compound & space group & functional & formation energy [eV per atom] \\
\hline
Cr₂MoO₆ & P4₂/mnm & r²SCAN+rVV10 & -2.33 \\